First-principles data

monoclinic B2CoO6Sr2 in No. 12, (001) in-plane biaxial strain of +3% | DFT-HSE06 | largest spin moment on one atom: 2.750 μB
rhombohedral Hg2Mg3SSe4 in No. 160, uniaxially strained by +1.6% along [0001] | DFT-r2SCAN | volume: 27 Å³/atom
tetragonal AlAuCd2Te4 in No. 121 | DFT-PBEsol | elastic Debye temperature: 171.9 K
orthorhombic CuF6Sr2 in No. 64, [100] axis strained by +1%, remaining dimensions unchanged | PET-OMat-S (machine-learned potential) | energy relative to the unstrained cell: 0.585 meV/atom | uniaxial stress, positive in tension: 1.195 GPa
tetragonal Ag4Ca2Ge3Sc in No. 115, using the Ca2ScPd4Ge3 cell parameters | DFT-PBEsol | bulk modulus: 110 GPa
rhombohedral Hg2S3Te2Zn3 in No. 160 | DFT-HSE06 | volume: 26 Å³/atom
triclinic C10H8Br2F2N2Pt in No. 2, pressure: 0.5 GPa | rVV10 | volume: 12 Å³/atom
ZrTiSi in Pnma | DFT-r2SCAN | density: 5.231 g/cm³ | mean distance to the nearest neighbour: 2.659 Å | lattice constant a: 6.895 Å | lattice constant b: 3.760 Å | lattice constant c: 8.189 Å | mean distance from the Ti site to its 4 nearest neighbours: 2.622 Å